Calculated properties

α-Al$_2$O$_3$, complex formed by a C-on-O substitution and a Zn-on-Al substitution, charge 0, spin 1/2, about C1 symmetry, nucleus: Al with 6 O at 1.83 to 1.98 Å, 2.89 Å from the atom with the most spin by r²SCAN on HSE06 geometries (remark: this charge is never the stable one; the isotropic part lacks core polarization) -> a$_{iso}$(²⁷Al) 20.7 MHz, axial part b of the aluminum-27 hyperfine interaction (A∥ = A$_{iso}$ + 2b) 1.70 MHz
wurtzite AlN [P63mc], Ge on Al's site next to a vacancy of N, charge -1, spin 1/2, about Cs symmetry, nucleus: Al with 3 N at 1.94 to 1.98 Å, with the most spin by DD-PBE0 on HSE06 geometries (remark: this charge is never the stable one; the isotropic part lacks core polarization) -> a$_{iso}$(²⁷Al) 39.0 MHz, axial part b of the aluminum-27 hyperfine interaction (A∥ = A$_{iso}$ + 2b) 8.53 MHz